Simulation summary

Ni3Si (Pm-3m), cadmium diffusing interstitially by PBEsol on r2SCAN geometries (remark: not checked against measurements) → barrier to long-range 3D migration 1.98 eV, dissolution energy of Cd at the rate-limiting saddle point (reference: bulk cadmium) 7.19 eV
clean W(110), Ru atom (bonded to 6 C, and to 4 W of the surface) of intact adsorbed RuCp2, θ = 0.88 nm⁻² by RPBE ΔSCF on r2SCAN+rVV10 geometries (remark: not checked against measurements; partly dissociated, with a bond stretched by over 18%; less sure for a transition metal in a compound) → core-level Ru 3d5/2 binding-energy shift (relative to Ru bonded to 10 C in gaseous RuCp2, after adding the adsorbate-free surface's work function) -1.17 eV
single Rh adatom at a densely packed step edge of Au(100) by PBEsol (remark: the same calculation in r2SCAN+rVV10 missed its lab check on barriers; a lower route may have been missed; the adatom is metastable, as it's lower once it enters or rearranges the surface; functionals disagree on its spin) → diffusion barrier for hops on the terrace above the step 1.308 eV, edge-diffusion activation barrier at the lower step edge (hop mechanism) 0.721 eV, activation energy for hopping down over the step edge, starting at the upper edge 1.630 eV, saddle-point energy for hopping down the step relative to the terrace-diffusion saddle point 0.259 eV, exchange barrier for interlayer transport down the step, measured from the upper-edge site 0.441 eV, step-edge (Ehrlich–Schwoebel) barrier for interlayer exchange, descent saddle minus terrace saddle -0.930 eV
OH-terminated bixbyite In2O3(111) with a bridging OH density of 3.4 nm⁻², Cl atom (bonded to In of the surface) of reacted HfCl4 (split into Cl3Hf (on In and O) and Cl (on In)), θ = 0.56 nm⁻² by PBEsol ΔSCF on r2SCAN+rVV10 geometries (remark: its lab check passed, but had no case like this; other products may be lower) → E_B(Cl 2p3/2) (adsorbate-free surface E_vac = 0, calibrated to one experimental line) 202.10 eV
shorted metal-ferroelectric-metal structure of Pca2_1 Hf0.5Zr0.5O2(001) with O-terminated RuO2(100) as top and bottom electrodes, 8 cation planes thick, ordered alloy, rutile RuO2 strained to fit the film, abrupt single-domain model, polarization counted from cubic fluorite, with 1/2 N added for each outermost cation at its top interface, at the top electrode by TASK on r2SCAN+rVV10 geometries (remark: the same calculation in r2SCAN+rVV10 missed its lab check; sensitive to spin; includes any change in the interface's bonding) → change in electron barrier height on polarisation reversal (pointing away from the electrode minus towards it) 0.05 eV
initially clean Rh(100) after adsorption of 10.5 Cl atoms per nm², reaction HCl(g) → Cl(surface) + 1/2 H2(g), 1.15 nm² surface cell by rev-vdW-DF2//r2SCAN+rVV10 (remark: r2SCAN+rVV10 missed its lab check; r2SCAN+rVV10's magnetism here may be an artefact) → mean reaction energy between zero coverage and this coverage -0.89 eV
acetylacetonate release AlH2(acac)* → AlH2* + acac* on iridium (111), acac: acetylacetonate by RPBE//rev-vdW-DF2 (remark: a bond is so stretched that an adsorbate may be little more than its pieces; the barrier may be far too high, as the path may not begin at the reactant's lowest pose) → E_a from the adsorbed reactant 3.42 eV
amorphous oxide of In and Ga in the atomic ratio 1:2, In atom (bonded to 6 O at 2.05 to 2.49 Å), quenched sample no. 6, free of defects by r2SCAN with semicore states (remark: such values missed their lab check, which had only other elements; a learned potential made the glass) → ¹¹⁵In NQCC (C_Q) -157 MHz
amorphous Ga-Zn oxide (Ga:Zn = 1:2), Zn atom (bonded to 4 O; 2.44 Å from the defect) at an O vacancy holding one H (charge -1; as H on metal; the missing O was bonded to 1 Ga and 3 Zn; nearest metals Zn at 1.3 Å, Ga at 1.7 Å, Zn at 2.0 Å, Zn at 2.1 Å and Zn at 3.2 Å) by HSE06 on r2SCAN geometries (remark: such values missed their lab check; a learned potential made the glass; it may ionize in a larger cell; metals trap two of the electrons, and in HSE06 such forms are almost never as stable as charge +1; the sign means little, as η is near 1) → ⁶⁷Zn quadrupole coupling constant (C_Q) -30.3 MHz
hydroxylated monoclinic ZrO2(-111) surface (4.5 bridging OH/nm²), surface Zr atom (bonded to 6 O, and to O of the adsorbate; 1.3 Å below the adsorbate-free surface's top heavy atom) beside intact adsorbed MeSO3H, θ = 0.75 nm⁻² by HSE06 ΔSCF on r2SCAN+rVV10 geometries (remark: its lab check passed, but had no case like this; its calibration, in a metal, may not carry over; at best metastable, as a reacted form is lower; a bond of the surface opens; less sure for a transition metal in a compound) → E_B(Zr 3d5/2) (adsorbate-free surface E_vac = 0, calibrated to one experimental line) 186.54 eV
HfZrO4 (Pc), nearest-neighbor N_O–Al_Zr pair, polar orthorhombic phase, Hf and Zr in alternate (001) planes, charge +1, spin 1/2, on the O site with 1 Hf and 2 Zr at a mean 2.11 Å, about C1 symmetry, nucleus: Hf with 7 O at 2.05 to 2.27 Å, 3.06 Å from the atom with the most spin by r2SCAN on HSE06 geometries → N↑ − N↓ in the atom's Voronoi cell 0.009 electrons
the aqueous cleavage of the Si-N bond of SiF3-N(SiH3)2 (a cluster model of silicon nitride) by acid hydrolysis with H3O⁺, 4 further explicit waters, etchant at 1 mol/L, associative path by r2SCAN-D4/SMD//B3LYP-D4 (remark: this method missed its lab check; probably too high, as the hydronium must stay beside the bond) → ΔG_PC relative to isolated reactants (T = 25 °C) -12.9 kJ mol⁻¹